Computed values

| Compound | System | Method | Remark | A_iso(⁵⁵Mn) [MHz] | ⁵⁵Mn anisotropic hyperfine coupling b (A∥ = a + 2b) [MHz] |
|---|---|---|---|---|---|
| GaN | Mn–Zn complex (Mn_Ga–Zn_Ga), charge 0, spin 3/2, about Cs symmetry, nucleus: Mn with 4 N at 1.81 to 1.94 Å, part of the defect and with the most spin | PBEsol on HSE06 geometries | transition-metal guests' couplings missed their lab check; the orbital term is left out, and may be large | -85.0 | -40.6 |